Calculated properties

| Crystal | Symmetry | Case | Theory | ⟨d_NN⟩ [Å] | Height difference between the highest and lowest nuclei in the film [Å] | Minimum atomic pair distance r_min [Å] |
|---|---|---|---|---|---|---|
| (11-20)-oriented HgSnS surface | P3m1 | 5.9 Å film | r2SCAN meta-GGA | 2.753 | 5.583 | 2.533 |